gas-phase oxidative addition Rh(EtCp)(CO) + HF → RhH(EtCp)F(CO)
functional: ωB97X-D3(BJ)
Hirshfeld charge on the Rh in the product: 0.37 e